Computed values

[HSE06+MBD (on r2SCAN+D3's structures)] C10H17 [P-1], scheme: MBD, parts: chains: MBD-corrected HSE06 chain–chain binding energy E_bind = 65 meV/Å